YCu3Zn2 (space group Cmmm) by r2SCAN => ρ(300 K) 14 μΩ-cm
Hf6N2O (space group #162), on the lattice of Ti6N2O by r2SCAN => ρ(300 K) 39 μΩ-cm